Calculations on the (010) orthorhombic intermetallic Ag<sub>2</sub>CuAl<sub>2</sub> surface (space group Imm2, orthorhombic) (3.8 Å film) with DFT-HSE06 (remark: doubtful: it includes the strain energy of another functional's geometry) yield a surface energy of 1.14 J/m2.